* ThRhAs in F-43m: revM06 mean atomic volume 22.7 Å³ per atom